compound, space group, functional, other spins edge below the valence band top [eV], other spins edge above the conduction band bottom [eV]
FeV2(PO4)3, P-1, r2SCAN+U, 0.61, 1.03